Simulation summary

Crystal; Case; Method; Remark; Total electron-impact ionization cross section at 100 eV [Å²]; Total electron-impact ionization cross section at 200 eV [Å²]; Total electron-impact ionization cross section at 500 eV [Å²]; Total electron-impact ionization cross section at 1000 eV [Å²]
gaseous BiCl3; name: bismuth trichloride; binary-encounter-Bethe (BEB) theory on G0W0 levels//ωB97X-D3(BJ); not checked against measurements; 14.0; 10.5; 5.91; 3.51
gaseous TiF3(NH2); name: amidotrifluorotitanium; binary-encounter-Bethe (BEB) theory on G0W0 levels//ωB97X-D3(BJ); not checked against measurements; 9.37; 8.40; 5.45; 3.45
gaseous B(allyl)Cl2; name: (allyl)dichloroborane; binary-encounter-Bethe (BEB) theory on G0W0 levels//ωB97X-D3(BJ); not checked against measurements; 15.7; 12.2; 7.02; 4.22
gaseous SiH3(CH2tBu); name: (neopentyl)silane; binary-encounter-Bethe (BEB) theory on G0W0 levels//ωB97X-D3(BJ); not checked against measurements; 18.3; 14.2; 8.14; 4.89
gaseous GeMe2Cl2; name: dichlorodimethylgermane; binary-encounter-Bethe (BEB) theory on G0W0 levels//ωB97X-D3(BJ); not checked against measurements; 15.7; 12.0; 6.84; 4.09
gaseous AsOBr3; name: tribromooxoarsenic; binary-encounter-Bethe (BEB) theory on G0W0 levels//ωB97X-D3(BJ); not checked against measurements; 16.0; 12.3; 7.00; 4.19
gaseous CH2Br2; name: dibromomethane; binary-encounter-Bethe (BEB) theory on G0W0 levels//ωB97X-D3(BJ); not checked against measurements; 10.6; 7.95; 4.47; 2.66
gaseous GeF4(SMe2); name: (dimethyl sulfide)tetrafluorogermanium; binary-encounter-Bethe (BEB) theory on G0W0 levels//ωB97X-D3(BJ); not checked against measurements; 16.2; 13.8; 8.61; 5.35
gaseous V(O)H3; name: trihydridooxovanadium; binary-encounter-Bethe (BEB) theory on G0W0 levels//ωB97X-D3(BJ); not checked against measurements; 6.37; 5.33; 3.30; 2.04